Simulation summary

According to LAK on r2SCAN geometries, a Zn atom (bonded to 4 O; 2.23 Å from the defect) at interstitial H (charge +1; as a hydroxyl; nearest metals Zn at 2.2 Å, Zn at 2.4 Å, Zn at 2.6 Å, Zn at 2.7 Å and In at 2.8 Å) in amorphous indium zinc oxide with an atomic In:Zn ratio of 1:5 (remark: such values missed their lab check; a learned potential made the glass) has a ⁶⁷Zn C_Q of -13.0 MHz. At the HSE06 on r2SCAN geometries level, a Zn atom (bonded to 4 O; 3.75 Å from the defect) at interstitial H (charge -1; as H on metal; nearest metals Zn at 1.8 Å, In at 1.9 Å, In at 2.9 Å, In at 3.3 Å and In at 3.4 Å) in In-Ga-Zn oxide (amorphous, 10:1:1 metal atomic ratio) (remark: such values missed their lab check; a learned potential made the glass; the structure isn't a minimum in HSE06; usually not the lowest form at this charge) shows a ⁶⁷Zn C_Q of -20.7 MHz. According to HSE06 on r2SCAN geometries, a Zn atom (bonded to 4 O; 3.07 Å from the defect) at an O vacancy holding one H (charge -1; as H on metal; the missing O was bonded to 2 In, 1 Ga and 1 Zn; nearest metals In at 2.0 Å, In at 2.2 Å, Zn at 2.5 Å, Ga at 3.0 Å and Zn at 3.1 Å) in In-Ga-Zn oxide (amorphous, 2:1:3 metal atomic ratio) (remark: such values missed their lab check; a learned potential made the glass; metals trap two of the electrons, and in HSE06 such forms are almost never as stable as charge +1) has a ⁶⁷Zn C_Q of -17.5 MHz. At the r2SCAN with semicore states level, a Zn atom (bonded to 4 O at 1.94 to 2.04 Å) in amorphous indium zinc oxide with an atomic In:Zn ratio of 1:2 (defect-free, quenched sample 6) (remark: such values missed their lab check; a learned potential made the glass; the sign means little, as η is near 1) shows a ⁶⁷Zn C_Q of -20.1 MHz. At the r2SCAN with semicore states level, a Zn atom (bonded to 4 O at 1.96 to 2.14 Å) in amorphous gallium zinc oxide with an atomic Ga:Zn ratio of 1:5 (defect-free, quenched sample 7) (remark: such values missed their lab check; a learned potential made the glass; the sign means little, as η is near 1) shows a ⁶⁷Zn C_Q of 23.0 MHz. At the r2SCAN with semicore states level, a Zn atom (bonded to 4 O at 1.94 to 2.17 Å) in amorphous gallium zinc oxide with an atomic Ga:Zn ratio of 1:1 (defect-free, quenched sample 8) (remark: such values missed their lab check; a learned potential made the glass) shows a ⁶⁷Zn C_Q of 23.1 MHz. According to LAK on r2SCAN geometries, a Zn atom (bonded to 4 O; 3.86 Å from the defect) at interstitial H (charge -1; as H on metal; nearest metals Zn at 1.6 Å, Zn at 1.8 Å, Ga at 2.5 Å, Zn at 3.1 Å and Zn at 3.3 Å) in amorphous In-Ga-Zn oxide (In:Ga:Zn = 1:3:6) (remark: such values missed their lab check; a learned potential made the glass; usually not the lowest form at this charge) has a ⁶⁷Zn C_Q of -17.7 MHz. At the LAK on r2SCAN geometries level, a Zn atom (neighbours O at 1.85, 1.87 and 2.02 Å; nearest metal Zn at 2.80 Å; 2.31 Å from the defect) at an O vacancy (charge +2; the missing O was bonded to 1 Ga and 3 Zn; nearest metals Ga at 2.1 Å, Zn at 2.3 Å, Zn at 2.4 Å, Zn at 2.5 Å and Zn at 3.2 Å) in amorphous gallium zinc oxide with an atomic Ga:Zn ratio of 1:2 (remark: such values missed their lab check; a learned potential made the glass) shows a ⁶⁷Zn C_Q of 46.8 MHz and an EFG asymmetry parameter η of 0.74. At the HSE06 on r2SCAN geometries level, a Zn atom (bonded to 4 O; 3.05 Å from the defect) at an O vacancy holding one H (charge +1; as H on metal; the missing O was bonded to 2 In and 2 Zn; nearest metals Zn at 1.9 Å, In at 2.1 Å, In at 2.2 Å, Zn at 2.3 Å and Zn at 3.0 Å) in amorphous In-Zn oxide (In:Zn = 1:1) (remark: such values missed their lab check; a learned potential made the glass) shows a ⁶⁷Zn C_Q of 28.1 MHz. According to LAK on r2SCAN geometries, a Zn atom (bonded to 4 O at 1.91 to 2.20 Å) in amorphous In-Ga-Zn oxide (In:Ga:Zn = 1:4:1) (defect-free, quenched sample 4) (remark: such values missed their lab check; a learned potential made the glass) has a ⁶⁷Zn C_Q of 32.5 MHz. According to r²SCAN, a Zn atom (bonded to 5 O; 3.08 Å from the defect) at an O vacancy with one H 2.3 Å away (charge +1; as H on metal; the missing O was bonded to 1 In, 1 Ga and 2 Zn; the metals nearest to the vacant site are Ga at 2.0 Å, Zn at 2.2 Å, Zn at 2.4 Å, In at 3.0 Å and Ga at 3.1 Å) in a-InGaZnO4 (remark: such values missed their lab check; a learned potential made the glass; the sign means little, as η is near 1) has a ⁶⁷Zn C_Q of -14.3 MHz and an EFG asymmetry parameter η of 0.99. According to LAK on r2SCAN geometries, a Zn atom (bonded to 4 O; 2.50 Å from the defect) at interstitial H (charge -1; as a hydroxyl; nearest metals Zn at 2.5 Å, Zn at 2.5 Å, Zn at 2.5 Å, Zn at 2.8 Å and Ga at 3.2 Å) in In-Ga-Zn oxide (amorphous, 1:1:4 metal atomic ratio) (remark: such values missed their lab check; a learned potential made the glass; it may ionize in a larger cell; metals trap two of the electrons, and in HSE06 such forms are almost never as stable as charge +1; the sign means little, as η is near 1) has a ⁶⁷Zn C_Q of -15.4 MHz.